Relaxed structures from a DFT study of the aqueous cleavage of the Ge-Ge bond of Ge(GeH3)(OH)2-GeH3 (a cluster model of germanium) by OH⁻; 6 further explicit waters

They can include metastable forms and fragments. Learned potentials proposed many of the starting structures.

The reactants' complex (3 Ge, 21 H and 9 O atoms, charge -1, singlet), relaxed in B3LYP-D4 in a continuum of water:
33
pbc="F F F"
O 1.175 0.845 1.187
Ge -0.254 -0.252 1.61
O -1.066 -0.699 0.104
Ge -1.675 1.207 2.965
Ge 0.7 -2.242 2.677
O 0.359 2.854 -0.495
O 2.692 -0.474 -0.756
O 2.193 1.799 -2.338
O -1.636 1.258 -1.591
O 0.488 -1.762 -1.63
O -3.602 -1.362 0.403
O 0.189 0.235 -3.557
H 1.797 0.375 0.584
H -0.418 2.397 -0.899
H -2.801 0.391 3.632
H -2.321 2.291 2.077
H -0.862 1.904 4.076
H -0.411 -3.247 3.05
H 1.68 -2.946 1.713
H 1.469 -1.878 3.966
H 0.663 2.202 0.185
H 3.463 -1.033 -0.58
H 1.976 -1.079 -1.085
H 1.586 2.269 -1.718
H 2.519 1.038 -1.811
H -1.123 0.969 -2.376
H -1.453 0.531 -0.919
H -0.162 -1.401 -0.916
H 0.372 -2.723 -1.656
H -2.634 -1.106 0.292
H -4.096 -0.613 0.038
H 0.28 -0.566 -2.993
H 0.915 0.82 -3.24

The products' complex (3 Ge, 21 H and 9 O atoms, charge -1, singlet), relaxed in B3LYP-D4 in a continuum of water:
33
pbc="F F F"
O 0.938 -2.497 0.488
Ge 0.591 -1.192 -0.773
O -0.705 -0.193 -0.157
Ge 0.235 -2.162 -2.979
Ge 0.283 2.915 -2.15
O 2.177 -0.329 -0.782
O 2.495 0.952 1.666
O 1.557 -1.344 2.945
O -2.242 -1.414 1.601
O -0.134 1.759 1.452
O -0.838 0.009 3.521
O -2.613 0.262 -1.934
H -0.359 1.031 0.776
H 1.562 2.786 -1.308
H -1.04 -3.023 -2.947
H 0.069 -1.036 -4.013
H 1.439 -3.043 -3.363
H -0.918 3.181 -1.227
H 0.437 4.094 -3.131
H 0.049 1.62 -2.945
H 2.339 0.148 0.07
H 2.289 0.146 2.196
H 1.62 1.404 1.609
H 1.336 -1.798 2.098
H 0.712 -0.915 3.218
H -3.148 -1.111 1.442
H -1.683 -0.967 0.889
H -0.463 2.587 1.073
H -0.63 0.774 2.941
H -2.215 0.859 -2.584
H -1.429 -0.537 2.95
H 0.165 -3.067 0.628
H -1.877 0.099 -1.269

An intermediate (3 Ge, 21 H and 9 O atoms, charge -1, singlet), relaxed in B3LYP-D4 in a continuum of water:
33
pbc="F F F"
O -1.324 -1.501 -0.745
Ge 0.068 -0.002 -0.776
O 1.349 1.501 -0.593
Ge 1.622 -1.45 0.438
Ge -0.067 0.212 -3.211
O -0.329 -0.851 3.599
O -2.15 -2.053 1.795
O 2.288 2.258 1.761
O -0.168 -3.472 -2.182
O -1.529 3.335 -1.352
O -0.281 1.703 2.662
O -1.169 1.051 0.154
H -1.835 -1.849 0.876
H 1.015 2.298 -1.033
H 2.782 -1.846 -0.503
H 0.958 -2.745 0.943
H 2.241 -0.721 1.65
H 1.045 -0.618 -3.89
H -1.423 -0.287 -3.758
H 0.116 1.685 -3.648
H 0.553 -1.217 3.434
H -1.492 -1.634 2.392
H -2.107 -1.258 -1.263
H 2.883 1.551 2.053
H 1.967 1.96 0.854
H -0.605 -2.753 -1.648
H 0.388 -2.994 -2.815
H -1.431 2.526 -0.794
H -1.114 3.09 -2.193
H -0.646 1.508 1.764
H 0.657 1.94 2.474
H -0.27 0.092 3.291
H -1.989 0.544 0.267

An intermediate (3 Ge, 21 H and 9 O atoms, charge -1, singlet), relaxed in B3LYP-D4 in a continuum of water:
33
pbc="F F F"
O -1.171 -2.336 -0.286
Ge 0.24 -1.247 -0.652
O -0.554 0.374 -0.57
Ge 1.466 -1.711 -2.702
Ge -1.285 1.207 -3.701
O 1.337 -1.323 0.769
O 0.115 -0.914 3.134
O 1.097 2.281 0.634
O -2.391 -1.609 2.127
O 3.306 0.576 0.733
O -0.172 1.848 2.983
O -2.384 1.077 1.394
H 2.659 -0.174 0.723
H -0.823 0.682 -1.494
H 2.291 -2.988 -2.483
H 0.448 -1.896 -3.834
H 2.377 -0.505 -2.966
H -2.017 0.117 -4.616
H -2.135 2.443 -4.26
H -0.062 1.421 -4.71
H 0.88 -1.171 1.646
H -0.793 -1.215 2.892
H 0.04 0.066 3.187
H 1.953 1.796 0.662
H 0.504 1.665 0.145
H -2.538 -0.656 1.918
H -2.018 -1.964 1.289
H 3.773 0.514 -0.114
H 0.367 2.101 2.185
H -1.761 1.442 2.057
H -0.014 2.531 3.651
H -0.945 -3.276 -0.378
H -1.793 0.845 0.64
